Computed values

Q: What does HSE06-D3(BJ)//r2SCAN+rVV10 give for the reaction La(C2H5)* + F* + C2H6(g) → La(C2H5)2* + HF(g) at a top La atom (originally bonded to 9 F) on LaF$_3$(0001) (cell area 1.33 nm²) (remark: not checked against measurements; a state may be metastable)?
A: The ΔE of ligand uptake is 2.95 eV.

Q: What does r2SCAN+rVV10 + SOC give for substitutional defect Ru_W in an unsupported 2H-WSe$_2$ sheet one monolayer thick (remark: such values missed their lab check)?
A: The (0/−) charge transition level above the VBM is 1.37 eV, the (0/−) charge transition level below the CBM is 0.04 eV and the absolute (0/-1) transition level (vacuum level = 0) is -3.72 eV.

Q: What does r2SCAN-D4//PBE0-D3(BJ) give for the gas-phase reaction [Y(NHMe)3]2 → 2 Y(NHMe)3 (remark: not checked against measurements)?
A: The ΔH_298K of dissociation is 241.9 kJ/mol.

Task: estimate the optB88-vdW//rev-vdW-DF2 result for SiF$_2$N(CH$_3$)$_2$ on Ni/Si-terminated NiSi(111) (remark: the same calculation in rev-vdW-DF2 missed its lab check).
Answer: formation energy referenced to gas-phase CH$_4$, NH$_3$, SiH$_4$, HF and H$_2$ -2.92 eV

Q: What does r2SCAN ΔSCF on r2SCAN+rVV10 geometries give for a C atom (bonded to 3 H and C) of gaseous ethylmethylamine (HNEtMe) (molecule in vacuo)?
A: The E$_B$(C 1s) (E$_{vac}$ = 0, calibrated to one experimental line) is 290.59 eV, the ΔE$_B$(C 1s) relative to C bound to 4 H in CH$_4$(g) is -0.25 eV, the C 1s BE shift, initial-state part (reference: C bonded to 4 H in gas-phase CH$_4$) is 0.23 eV and the final-state term of ΔBE(C 1s) vs. gas-phase CH$_4$ (reference C bonded to 4 H) is -0.48 eV.

Q: What does ωB97M-V//ωB97X-D3(BJ) give for the gas-phase dissociation HfCl(OMe)3⁻ → Hf(OMe)3⁻ + Cl (remark: not checked against measurements; the ion is at best metastable; a dipole-bound anion wouldn't show in this basis)?
A: The 0 K dissociation energy is 4.83 eV.

Task: estimate the CCSD(T)//ωB97X-D3(BJ) result for the gas-phase dissociation COF2 → FCO + F (remark: not checked against measurements).
Answer: bond strength (BDE, 0 K) 5.18 eV

Task: estimate the RPBE//rev-vdW-DF2 result for the Ti(CH$_3$)Cl$_3$* + SiI$_3$* → Ti(CH$_3$)Cl$_2$* + SiClI$_3$* step on the (111) surface of C54-phase TiSi$_2$ with Si termination (remark: this method puts whole depositions too far uphill; a pose that displaces a surface atom is lower).
Answer: ΔE$_{rxn}$ (species adsorbed separately) 1.22 eV

Q: What does scalar-relativistic MP2 give for the I + Cs system (two neutral atoms in free space) (lowest-energy state found, zero impact parameter, as a function of c.m. collision energy) (remark: not checked against measurements)?
A: The distance of closest approach at 1 eV is 2.368 angstrom, the distance of closest approach at 3 eV is 2.262 angstrom, the distance of closest approach at 10 eV is 2.035 angstrom, the distance of closest approach at 30 eV is 1.726 angstrom, the distance of closest approach at 100 eV is 1.354 angstrom and the distance of closest approach at 300 eV is 1.041 angstrom.

Task: estimate the HSE06 on r2SCAN geometries result for an O atom (bonded to 3 In and 1 Zn; 2.90 Å from the defect) at an O vacancy (charge 0; the missing O was bonded to 2 In and 1 Ga; nearest metals In at 1.5 Å, Ga at 1.9 Å, Zn at 3.0 Å, In at 3.1 Å and Ga at 3.4 Å) in InGaZnO$_4$ (amorphous, low density, 4.75 g/cm³) (remark: such values missed their lab check; a learned potential made the glass; includes a lasting rearrangement of the glass; the sign means little, as η is near 1).
Answer: ¹⁷O QCC (C_Q) 2.51 MHz

Task: estimate the rev-vdW-DF2//r2SCAN+rVV10 result for the removal of one surface atom as SiCl2(g) on initially bare Si(100), with buckled dimers (p(2×2)), after adsorbing 6.8 HCl per nm² (1.18 nm² cell) (remark: not checked against measurements; a rebuilt layer, which a real surface needn't reach; an upper bound).
Answer: removal energy at the easiest site found, with any ligands taken from the surface 1.62 eV

Q: What does r2SCAN ΔSCF on r2SCAN+rVV10 geometries give for a Si atom (bonded to 3 H, and to 2 Cu of the surface) of intact adsorbed Si2H6 on uncovered (111) face of copper (surface coverage 1.14 nm⁻²) (remark: not checked against measurements; partly dissociated, with a bond stretched by over 18%; at best metastable, as a reacted form is lower)?
A: The Si 2p3/2 core-level shift relative to Si bonded to 3 H and one Si in gas-phase Si$_2$H$_6$ after adding the work function of the adsorbate-free surface is -1.93 eV, the silicon 2p3/2 binding energy shift excluding final-state relaxation (measured from Si with 3 H and one Si as bonded neighbours in Si$_2$H$_6$ vapour, aligned to the vacuum level by adding the adsorbate-free work function) is 1.11 eV and the final-state relaxation component of the Si 2p3/2 chemical shift referenced to Si bonded to 3 H and Si in the free Si$_2$H$_6$ molecule after adding the work function of the surface without the adsorbate is -3.04 eV.